{"formula": "KNa11BiNb3O16", "sg": "C2", "xc": "r²SCAN", "K0 [GPa]": 64}
{"formula": "CsGaTeSe", "sg": "No. 15", "xc": "r²SCAN", "magnetic moment per atom [Bohr magnetons per atom]": 0.00}
{"formula": "CsNaLiBi intermetallic", "sg": "No. 164", "xc": "r2SCAN+rVV10", "area-averaged γ of the equilibrium crystal shape (ECS) [J/m^2]": 0.17, "Wulff area fraction of the main facet family [%]": 59, "flatness of the crystal's equilibrium form": 2.96, "elongation of the equilibrium crystal habit": 1, "5 nm particle formation energy [eV atom⁻¹]": -0.465}
{"formula": "Mg2Zr3N5", "sg": "I4/mmm", "case": "(001) surface", "xc": "r²SCAN", "electron work function [eV]": 2.34}
{"formula": "rubidium gallium oxide RbGaO2", "sg": "No. 61", "xc": "r²SCAN", "crystallographic density Dx [g/cm3]": 4.80, "decomposition energy ΔEd (compound minus competing phases) [meV atom⁻¹]": -84, "cohesive energy of the solid [eV atom⁻¹]": 4.33}
{"formula": "cadmium zinc sulfide CdZnS2", "sg": "No. 122", "xc": "the study of doping limits (r2SCAN+rVV10, against HSE06's band edges)", "p-type pinning level E_pin − E_VBM [eV]": -0.18, "upper limit of the Fermi level under n-type doping, measured down from the CBM [eV]": -0.35, "higher of the two doping limits, each measured into the gap from its band edge [eV]": -0.18}
{"formula": "Sc3SiSb(001) surface", "sg": "No. 129", "xc": "r²SCAN", "electron work function [eV]": 4.49}
{"formula": "Fe4Sb2O9", "sg": "No. 150", "xc": "r2SCAN+U", "magnetic moment per atom [Bohr magnetons per atom]": 0.00}
{"formula": "ZrTe3O8", "sg": "Ia-3", "xc": "r²SCAN", "magnetic moment per atom [Bohr magnetons per atom]": 0.00}
{"formula": "tungsten boride W3B4", "sg": "No. 115", "case": "(110) surface", "xc": "r²SCAN", "E_surf [J/m^2]": 1.56}
{"formula": "rubidium copper iodide RbCu2I3", "sg": "No. 63", "xc": "r²SCAN", "formation energy per atom [eV atom⁻¹]": -0.71}
{"formula": "Ag8Ru8O27", "sg": "P-1", "xc": "r²SCAN", "shear elastic modulus [GPa]": 28, "E [GPa]": 75}
{"formula": "Ti12Co14Al33 intermetallic", "sg": "No. 166", "xc": "r²SCAN", "K0 [GPa]": 150}
{"formula": "FeRu2OsGeSi3", "sg": "No. 4", "xc": "r²SCAN", "remark": "the magnetic order is undecided", "magnetic moment per atom [Bohr magnetons per atom]": 0.25}
{"formula": "antiperovskite Na3OCl", "xc": "r²SCAN", "crystallographic density Dx [g/cm3]": 2.24, "decomposition energy ΔEd (compound minus competing phases) [meV atom⁻¹]": 7, "cohesive energy of the solid [eV atom⁻¹]": 3.12}
{"formula": "TaNbWOs intermetallic", "sg": "No. 216", "case": "(110) surface", "xc": "r²SCAN", "E_surf [J/m^2]": 3.13}